DFT results

Compound  Space group  System  Theory  Remark  Result
ZrTiAu  I4mm, no. 107  -  DFT-HSE06  -  lowest ω_opt(Γ) (< 0 if imaginary) 110.6 cm⁻¹
BaCu2SiS4  I-42m  -  DFT-r2SCAN  -  lowest ω_opt(Γ) (< 0 if imaginary) 48.82 cm⁻¹; mean high-frequency relative permittivity 6.341; long-wavelength refractive index n∞ averaged over polarisation directions 2.518
LiCuGa₂Se₂S₂  C2, no. 5  -1.2% biaxial strain parallel to (010)  DFT-PBEsol  -  lowest ω_opt(Γ) (< 0 if imaginary) 70.34 cm⁻¹
half-Heusler HfPtGe  F-43m  at 10 GPa  DFT-PBEsol  -  lowest ω_opt(Γ) (< 0 if imaginary) 191.2 cm⁻¹; mean κ_lat (T = 300 K) 24.46 W/m-K; directionally averaged lattice thermal conductivity at 300 K without isotope scattering 25.13 W/m-K
ordered Al₀.₅Ga₀.₅VO₄  C2/m, no. 12  -  DFT-r2SCAN  -  lowest ω_opt(Γ) (< 0 if imaginary) 179.0 cm⁻¹
Ba₂OTe  P4/nmm, no. 129  +4.5% [001]/[100] shear strain  DFT-PBEsol  -  lowest ω_opt(Γ) (< 0 if imaginary) 34.78 cm⁻¹; mean high-frequency relative permittivity 5.539; long-wavelength refractive index n∞ averaged over polarisation directions 2.354
Zr₃In₃Al₂  P6̄2m, no. 189  -  SevenNet-l3i5 (machine-learned potential)  doubtful: it relaxed to a cell whose proportions differ from the given one's by over 8%  lowest ω_opt(Γ) (< 0 if imaginary) 87.73 cm⁻¹
NaZnCl3  R-3  on the lattice of NaMnCl3  HISS  -  lowest ω_opt(Γ) (< 0 if imaginary) 53.27 cm⁻¹